First-principles data

Calculations on F atom elimination from CuFCl upon gas-phase electron capture to leave the CuCl⁻ anion with ωB97M-V//ωB97X-D3(BJ) (remark: not checked against measurements) yield a thermochemical onset at 0 K of 2.03 eV.
Calculations on the gas-phase dissociative ionization e⁻ + CoMe(CO)3 → Co(CO)3⁺ + CH3 + 2 e⁻ with ωB97M-V//ωB97X-D3(BJ) (remark: not checked against measurements; far from the other functionals; a ground state's spin is unsure) yield a thermochemical onset at 0 K of 8.46 eV.
Calculations on the gas-phase dissociative ionization e⁻ + 1,4-C6H4(NH2)2 → C6H6N⁺ (SMILES Nc1cc[c]cc1) + NH2 + 2 e⁻ (parent molecule: 1,4-diaminobenzene) with CCSD(T)//ωB97X-D3(BJ) yield a thermochemical onset at 0 K of 12.07 eV.
Calculations on the gas-phase ion-pair formation e⁻ + ZrCl2(OMe) → ZrCl2⁻ + OCH3⁺ (rearranged) + e⁻ with PBE0-D3(BJ)//ωB97X-D3(BJ) (remark: not checked against measurements) yield a thermochemical onset at 0 K of 11.17 eV.
With B2GP-PLYP-D3(BJ)//ωB97X-D3(BJ), we obtain for neutral loss of PH3 on electron ionization of gaseous BH(PH3) (products: BH⁺ + PH3 + 2 e⁻) (remark: not checked against measurements) a thermochemical onset at 0 K of 10.43 eV.
Calculations on neutral loss of H2O on electron ionization of gaseous NbCl5(OH2) (products: NbCl5⁺ + H2O + 2 e⁻) with B2GP-PLYP-D3(BJ)//ωB97X-D3(BJ) (remark: not checked against measurements) yield a thermochemical onset at 0 K of 10.78 eV.
Calculations on dissociative electron attachment to gas-phase AsH2(vinyl) yielding C2H3⁻ and neutral AsH2 with r²SCAN-D4//ωB97X-D3(BJ) (remark: not checked against measurements) yield a thermochemical onset at 0 K of 2.35 eV.
Calculations on the gas-phase dissociative electron attachment e⁻ + C2H6 → C2H5 + H⁻ (parent molecule: ethane) with CCSD(T)//ωB97X-D3(BJ) (remark: not checked against measurements) yield a thermochemical onset at 0 K of 3.56 eV.
Calculations on the gas-phase dissociative ionization e⁻ + SnCl4(OMe2) → SnCl4 + Me2O⁺ + 2 e⁻ with r²SCAN-D4//ωB97X-D3(BJ) (remark: not checked against measurements) yield a thermochemical onset at 0 K of 9.84 eV.
With CCSD(T)//ωB97X-D3(BJ), we obtain for the process AlH2(SH)(g) + e⁻ → AlH(SH)(g) + H⁺(g) + 2e⁻ (remark: not checked against measurements) a thermochemical onset at 0 K of 17.17 eV.
With B2GP-PLYP-D3(BJ)//ωB97X-D3(BJ), we obtain for the gas-phase dissociative electron attachment e⁻ + AlH2Et → AlH2 + C2H5⁻ (remark: not checked against measurements) a thermochemical onset at 0 K of 3.52 eV.
With ωB97M-V//ωB97X-D3(BJ), we obtain for CoH(g) + e⁻ → Co(g) + H⁻(g) (remark: not checked against measurements) a thermochemical onset at 0 K of 2.07 eV.